zinc-blende GaP in F-43m, Mg on Ga's site next to Si on Ga's site, charge 0, atom: Mg with 4 P at 2.45 to 2.50 Å, part of the defect | DFT-r2SCAN | net Bader charge on Mg in the ground state 1.55 e
HfZrO4 in Cmmm, Co on Hf's site | DFT-HSE06 (remark: a charge may not be stable; this method missed its lab check) | lowest stable defect charge state -3 e
clean Ge(100)-p(2×2) with buckled dimers, Sn atom (in C6H18N3Sn; bonded to 3 N, and to Ge of the surface) of the adsorbed product of the step Sn(NMe2)4 → Sn(NMe2)3* + NMe2*, 0.78 nm⁻² coverage | r2SCAN on r2SCAN+rVV10 geometries (remark: the product may have lower forms) | net Bader charge of the tin atom in the ground state 1.33 e
Ni2Al3 in P-3m1, Y migration by the vacancy mechanism, on Ni's site, paired with a vacancy of Ni | optB86b-vdW on r2SCAN geometries (remark: the same calculation in r2SCAN missed its lab check) | activation energy for diffusion with a frozen-in vacancy concentration 1.65 eV
gaseous Ta(NEt2)2, name: bis(diethylamido)tantalum | binary-encounter-Bethe (BEB) theory on G0W0 levels//ωB97X-D3(BJ) (remark: not checked against measurements) | Maxwellian-averaged ionization rate coefficient at an electron temperature of 2 eV 4.7e-15 m³/s | Maxwellian-averaged ionization rate coefficient at an electron temperature of 3 eV 1.9e-14 m³/s | Maxwellian-averaged ionization rate coefficient at an electron temperature of 5 eV 7.9e-14 m³/s | Maxwellian-averaged ionization rate coefficient at an electron temperature of 10 eV 3.1e-13 m³/s
gaseous InEt(hmds), name: (bis(trimethylsilyl)amido)(ethyl)indium | binary-encounter-Bethe (BEB) theory on G0W0 levels//ωB97X-D3(BJ) (remark: this method missed its lab check) | peak electron-impact total ionization cross section (TICS) 39.9 Å²
a-In-Zn-O (cation ratio In:Zn = 5:1), O atom (bonded to 3 In; to 4 In without the defect; 3.82 Å from the defect) at interstitial H (charge -1; as a hydroxyl; nearest metals In at 2.6 Å, In at 2.8 Å, In at 2.8 Å, In at 2.8 Å and In at 2.8 Å) | HSE06 on r2SCAN geometries (remark: such values missed their lab check; a learned potential made the glass; it may ionize in a larger cell; metals trap two of the electrons, and in HSE06 such forms are almost never as stable as charge +1; includes a lasting rearrangement of the glass) | C_Q(¹⁷O) 5.39 MHz
a-Ga-Zn-O (cation ratio Ga:Zn = 1:1), Zn atom (bonded to 4 O; to 5 O without the defect; 2.04 Å from the defect) at an O vacancy (charge +2; the missing O was bonded to 2 Ga and 1 Zn; nearest metals Ga at 1.9 Å, Zn at 2.0 Å, Ga at 2.7 Å, Ga at 3.3 Å and Zn at 3.4 Å) | HSE06 on r2SCAN geometries (remark: such values missed their lab check; a learned potential made the glass) | ⁶⁷Zn NQCC (C_Q) 39.9 MHz
α-cristobalite SiO2(101) slab bearing 4.9 single silanols (≡Si-OH) per square nanometer of surface, band of the O-H stretch of OH bonded to Si (the higher in wavenumber of 2 such; one mode per cell) at the reacting site after the step Y-O-H* + HfCl4 → Y-O-HfCl3* + HCl (earlier: YCp3 binds at O-H and loses Cp as CpH, then H2O replaces the grafted group's Cp with OH, releasing CpH (twice)), supercell cross-section 1.6 nm² | rev-vdW-DF2 (remark: not checked against measurements; one OH had gained or lost an atom beforehand, which the equation doesn't show; the product may have lower forms) | infrared intensity I⊥ (per cell, field perpendicular to the surface plane) 39 km/mol
CoCl2 + SiH2Cl2 → CoH(SiHCl2)Cl2 (gas phase, oxidative addition) | r2SCAN-D4//ωB97X-D3(BJ) (remark: the same calculation in ωB97M-V missed its lab check on transition metals' reaction enthalpies; a species has a lower, rearranged form) | enthalpy of reaction at 298 K 164.6 kJ mol⁻¹
reaction Mo(C6H6)2* → Mo(cyclo[CCHCHCHCHCH])(C6H6)* + H* on Si-terminated tetragonal MoSi2(112) precovered with 3.6 N(CH3)2 per nm², cell cross-section 1.65 nm^2 | r2SCAN+rVV10//rev-vdW-DF2 (remark: the same calculation in rev-vdW-DF2 missed its lab check on clean surfaces' barriers; the surface itself rearranges) | activation barrier relative to the adsorbed reactant 1.30 eV | ETS − E(gas-phase reactant) 0.45 eV
clean TiC(100), ordered monolayer of the carboxylic acid C13H26O2 (R-COOH → RCOO* + ½ H2, R = dodecyl), molecular coverage 3.57 nm⁻², 1 per periodic cell | BEEF-vdW on rev-vdW-DF2 geometries (remark: this kind of calculation missed its lab check; such changes were mostly too negative) | Φ_coated − Φ_uncoated -0.28 eV
antipolar orthorhombic (Pbca) HfO2 doped with 6.25 cat.% La, charge-compensated by oxygen vacancies on 1.56% of the O sites, on a (111) polar-phase template at -1% epitaxial strain, in its own energetically favored orientation, one Hf30La2O63 quasirandom configuration | r2SCAN+rVV10 (remark: not checked against measurements) | smallest of the three pseudocubic lattice parameters 5.001 Å | intermediate pseudocubic lattice constant 5.068 Å | longest pseudocubic lattice parameter 5.235 Å
a-InGaZnO4 (cooling rate 3 K/ps), O atom (bonded to 1 In, 1 Ga and 1 Zn; 2.79 Å from the defect) at an O vacancy with one H 4.4 Å away (charge +1; as H on metal; the missing O was bonded to 2 Ga and 1 Zn; the metals nearest to the vacant site are Ga at 1.8 Å, Ga at 2.0 Å, Zn at 2.7 Å, Zn at 2.9 Å and Zn at 3.2 Å) | HSE06 on r2SCAN geometries (remark: such values missed their lab check; a learned potential made the glass) | C_Q(¹⁷O) -4.88 MHz
amorphous In-Ga-Zn oxide (In:Ga:Zn = 4:1:1), In atom (bonded to 5 O; 3.99 Å from the defect) at an O vacancy (charge 0; the missing O was bonded to 4 In; nearest metals In at 2.0 Å, In at 2.1 Å, In at 2.5 Å, In at 2.7 Å and Ga at 3.4 Å) | LAK on r2SCAN geometries (remark: such values missed their lab check, which had only other elements; a learned potential made the glass) | QCC C_Q for In-115 309 MHz
O vacancy close to the Si(110)/SiO2 interface, 0.7 Å into the amorphous SiO2 from interface 1, total charge 0, reaction: Si-Si + H2 → Si-H + H-Si | RPBE (remark: one path at one site in one model; may include a change elsewhere in the stack; not checked against measurements) | energy change from the isolated neutral site and gaseous H2 to the initial state 0.67 eV | apparent reaction barrier measured from the isolated neutral site and gaseous H2 2.19 eV | EFS − E(site⁰) − E(H2, gas) 0.03 eV